{"compound": "V", "space_group": "Im3̄m, no. 229", "system": "(100) face, 16.4 Å slab model cleaved across an interlayer gap of 1.49 Å, relaxed with (1×1) periodicity, V atom nearest the vacuum", "method": "r²SCAN", "remark": "r2SCAN probably overstates the clean faces' magnetism", "outward relaxation relative to the bulk-terminated position [Å]": -0.16, "in-plane displacement from the bulk position [Å]": 0.00, "Bader charge [e]": -0.06, "minimum V-V distance [Å]": 2.484, "local magnetic moment [μ_B]": 0.92}